crystal & symmetry & case & method & remark & E$_{form}$ [eV/atom] \\
\hline
NaLi$_{2}$FeO$_{3}$ & #136 & - & PBE+U & - & -1.79 \\
AuPb$_{2}$Si$_{2}$ & #41 & - & PBE & - & 0.12 \\
PdSb (palladium antimonide) & #194 & started as wurtzite & RPBE & - & -0.17 \\
ReSeTe & #164 & - & LDA & doubtful: it relaxed to a cell whose proportions differ from the given one's by over 8% & 0.05 \\
Y$_{2}$LuScO$_{6}$ & #156 & P3m1 order with 30% unlike pairs & SevenNet-l3i5 (machine-learned potential) & - & -3.48 \\
AgTaS$_{3}$ & #161 & - & MACE-MPA-0 (machine-learned potential) & - & -0.52 \\
ZrSeTe & #160 & - & r2SCAN & doubtful: it includes the strain energy of another functional's geometry & -1.16 \\
Al$_{2}$Pb & #225 & - & r²SCAN+D3(BJ) & doubtful: it includes the strain energy of another functional's geometry & 0.55 \\
CdSnZnO$_{3}$ & #25 & - & MACE-MPA-0 (machine-learned potential) & - & -1.21 \\
ordered SnS$_{0.5}$Se$_{0.5}$ & #59 & - & PBE & - & -0.41 \\
In$_{5}$NP$_{3}$As & #1 & P1 order & PET-OMat-S (machine-learned potential) & - & -0.11 \\
ordered Sn$_{0.25}$Ge$_{0.5}$Si$_{0.25}$ & #8 & Cm order with 62% unlike pairs & PET-MAD-S 1.6 (machine-learned potential) & - & 0.06 \\